Formula	Symmetry	Case	measured	Functional	Result
Ta2Sn	I4/mmm	-	-	r²SCAN	single-crystal elastic constant C13 115.0 GPa; single-crystal elastic constant C33 324.3 GPa; single-crystal elastic constant C44 98.75 GPa; νH 0.280; longitudinal wave velocity of the polycrystalline aggregate 4.612 km/s; aggregate shear-wave velocity VS 2.548 km/s
WMo2ReS8	-	sheet, -2% uniaxial strain along a shortest lattice vector	-	r²SCAN+rVV10	calculated Eg 0.0 eV
InGaS3	P61	+2% biaxial strain parallel to (0001)	-	PET-OMAD-S (machine-learned potential)	strain energy per atom 2.986 meV/atom; average of the two in-plane principal stresses (tension taken as positive) 0.950 GPa
ordered Hf0.5Zr0.5SiC2	P3m1	(0001) plane strained biaxially by +4.5%, remaining dimensions unchanged	-	ωB97X	energy at which optical absorption first reaches 10 per micrometre 6.258 eV; R(589 nm) 18.05 %; real refractive index (589 nm) 2.478; imaginary part of the refractive index at 589 nm 0.000; real refractive index (193 nm) 4.071; imaginary part of the refractive index at 193 nm 0.783
Na2YLaTe4	P2/m	-	-	r²SCAN-L	hole eff. mass (directional harmonic avg.) 0.477 mₑ
Sr4GeSeI2	P2/m	-	-	LDA	average volume per atom 34 Å³ per atom
Cd5ZnSSe5	P3m1	-	-	HSE06	energy at which optical absorption first reaches 10 per micrometre 3.122 eV; R(589 nm) 19.40 %; real refractive index (589 nm) 2.554; imaginary part of the refractive index at 589 nm 0.208; real refractive index (193 nm) 2.154; imaginary part of the refractive index at 193 nm 1.300
ordered AlAs0.8Sb0.2	R-3m	-	-	PET-OMAD-S (machine-learned potential)	K0 75 GPa
Zr2PtNiSi4	Pm	-1.5% biaxial strain in the (100) plane	-	TPSS	electronic density of states near the Fermi level (within about 0.2 eV) 0.535 states/eV per atom
ZnTe	P6422	-	ZnTe (sphalerite, F-43m): band gap = 2.25 eV (at Γ)	r²SCANh	calculated Eg^dir 1.429 eV
Mg6GeO8	Fm-3m	-	-	BLYP	electron effective mass m* 0.38 mₑ
CsTaBr3	P63/mmc	-	-	PET-MAD-S 1.6 (machine-learned potential)	single-crystal elastic constant C44 19.41 GPa; νH 0.270; longitudinal wave velocity of the polycrystalline aggregate 2.473 km/s; aggregate shear-wave velocity VS 1.388 km/s; elastic Debye temperature θD 145.9 K